Computed values

[HSE06-D3(BJ)//r²SCAN+rVV10] GaN(000-1) with adsorbed H, neutral Al atom on Ga's site, H adatoms at 0.75 per surface atom, 1.05 nm² cell (remark: r2SCAN+rVV10 missed its lab check): segregation energy from the 6th to the 2nd atomic layer, negative if favorable = 0.00 eV, E_seg(6→4), negative = favourable = 0.00 eV
[HSE06-D3(BJ)//r²SCAN+rVV10] H-covered 4H-SiC(000-1), neutral Ga atom on Si's site, 0.98 nm² cell (remark: r2SCAN+rVV10 missed its lab check; a state is metallic, and so sensitive to the k-mesh; its electronic state is in doubt): segregation energy from the sixth atomic layer to the second atomic layer (negative if favourable) = 0.09 eV, segregation energy from the sixth atomic layer to the fourth atomic layer (negative if favourable) = 0.02 eV
[rev-vdW-DF2//r²SCAN+rVV10] clean GaAs(111)B-2×2, neutral Zn atom on Ga's site, 1.66 nm² cell (remark: r2SCAN+rVV10 missed its lab check; may include the trapping of the dopant's carrier): segregation energy from the 6th to the 2nd atomic layer, negative if favorable = 0.37 eV, E_seg(6→4), negative = favourable = -0.02 eV
[r²SCAN+rVV10] H-covered (000-1) surface of 4H-SiC, neutral Al atom on Si's site, slab model with a 0.98 nm² lateral cell (remark: this method missed its lab check): segregation energy from the 6th to the 2nd atomic layer, negative if favorable = 0.18 eV, E_seg(6→4), negative = favourable = -0.03 eV